Compound; Space group; Method; ZnTe–ZnS mixing energy (P63mc endmembers as reference) [meV/atom]
Zn3TeS2; Cmc21; HSE06 hybrid DFT; 31.66